Calculated properties

## Fe8Si [I4/mmm], (110) surface, 10.3 Å film
PBEsol results
density of states within about 0.2 eV of the Fermi energy: 1.096 states/eV per atom
degree of spin polarisation around EF: -21.00 %
largest atomic spin magnetic moment: 2.565 Bohr magnetons

## CdSn3Te4 [P4/mmm]
BEEF-vdW results
remark: doubtful
density of states within about 0.4 eV of the Fermi energy: 0.196 states/eV per atom

## WRh2O6 [P4_2/mnm], (001) slab, 18.0 Å film
rev-vdW-DF2 results
work function: 4.66 eV

## CdCu2GeTe4 [Fmm2]
HSE06 results
calculated band gap Eg: 0.63 eV

## SnPbK2As2 [P3m1], (11-20) slab, 8.4 Å film
BLYP results
CBM depth below vacuum: 2.49 eV

## NiCo [P-6m2], nickel-site gold (Au_Ni), 8.33% Au
r2SCAN results
density of states within about 0.4 eV of the Fermi energy: 0.924 states/eV per atom
degree of spin polarisation around EF: -72.81 %
net μ_spin per cell: 30.31 Bohr magnetons
largest atomic spin magnetic moment: 1.983 Bohr magnetons

## VTi2Zr2N5 [R-3m], zirconium-site sodium (Na_Zr), 1 in 8
HSE06 results
remark: doubtful: the cells may differ in a second way, such as a distortion that only some of them made, so their differences needn't come from the stated change
substitution energy E_sub: 1.75 eV

## Ba2Au [I4/mmm], Sr substituting for Ba, 1 in 18
MACE-MPA-0 (machine-learned potential) results
substitution energy E_sub: -0.02 eV

## Ga3N2P [Cmc2_1], (010) slab, 8.8 Å film
r²SCAN+D4 results
VBM depth below vacuum: 5.61 eV

## GaNi3Pt4 [I4/mmm]
PBEsol results
lattice constant a: 3.844 Å
lattice constant c: 14.28 Å
density: 16.16 g/cm3
average nearest-neighbor distance: 2.608 Å
shortest interatomic distance: 2.599 Å

## Ir2In5 [C2/c], (001) surface, 3.8 Å film
PET-OMAD-S (machine-learned potential) results
surface energy per unit area: 1.06 J/m^2

## Sn3Rh2RuMg3 [P-62m]
r²SCAN+SOC results
density of states within about 0.4 eV of the Fermi energy: 0.450 states/eV per atom

## Rb3KAu2Sb2 [Pm]
B3LYP results
calculated largest energy gap near the Fermi level: 2.061 eV
calculated HOMO-LUMO energy gap ΔEHL: 2.061 eV

## PbCs2SbH [P2_1/m], (010) slab, 7.0 Å film
HSE06 results
CBM depth below vacuum: 1.92 eV

## Zn5MgSe2Te4 [P3m1], neutral selenium on the tellurium site (Se_Te) (site 4 of 4), 36-atom cell
HSE06 results
calculated largest energy gap near the Fermi level: 1.694 eV
calculated HOMO-LUMO energy gap ΔEHL: 1.694 eV

## AlGa3P4 [C222_1], gallium-site silicon (Si_Ga) (site 1 of 2), 1 in 12
r²SCAN+rVV10 results
remark: doubtful: it includes the strain energy of another functional's geometry
substitution energy E_sub: 1.67 eV